- Pt7InGe2 (#139): r²SCAN (remark: metallic, and in good metals electrons carry most of the heat) bulk over shear modulus 3.62, longitudinal sound speed 4.16 km/s, transverse sound speed 1.87 km/s, mean sound speed 2.11 km/s, Debye temperature 247 K, minimum lattice thermal conductivity 0.68 W/(m K)
- BaSrCuGeSi2 (Fmmm): r²SCAN interband ε2 (0.5 eV) 10, interband ε2 (0.75 eV) 10, interband ε2 (1 eV) 19, interband ε2 (1.25 eV) 12, interband ε2 (1.5 eV) 13, interband ε2 (2 eV) 13
- C16H10S2 (#2): r²SCAN+rVV10 electrons per atom (filled shells, C 2p) 3.1, electrons per atom (filled shells, H 1s) 0.7, band centre from the valence band top (filled shells, H 1s) -6.42 eV, electrons per atom (filled shells, S 3p) 4.1, band centre from the valence band top (filled shells, S 3p) -3.26 eV
- MgPd3B (#5): r²SCAN permittivity at 633 nm (ε1) -4.8, permittivity at 633 nm (ε2) 19
- Bi3Se3S (P21/m): HSE06 computed band gap with spin-orbit coupling 0.00 eV
- Sr2Sn(OH)8 (P21/c): r²SCAN distance to the next valence band 0.00 eV
- La3AuSiS7 (#173): r²SCAN electron density of states mass 1.8 m_e, effective density of conduction states at 300 K 6.1e+19 per cm³, distance to the next conduction band 0.43 eV, hole mass 0.87 m_e, hole density of states mass 3.7 m_e, effective density of valence states at 300 K 1.8e+20 per cm³
- SrCu2Si (#194): r²SCAN volume 20 Å³ per atom
- Mg2Rh5P3 (#36): r²SCAN states at the Fermi level 0.29 per eV per atom
- Sc2VIr5B2 (P4/mbm): r²SCAN interband ε2 (3 eV) 21, interband ε2 (5 eV) 13
- MnAg2Au8 (#12): r²SCAN plasma frequency 6.69 eV, rms Fermi velocity 10.4 ×10⁵ m/s, resistivity times mean free path 12.1 ×10⁻¹⁶ Ω m², lowest plasma frequency 6.50 eV, highest plasma frequency 6.81 eV, resistivity times mean free path along best axis 11.7 ×10⁻¹⁶ Ω m²
- CoPd5 (#189): r²SCAN magnetic moment 0.7 μB per atom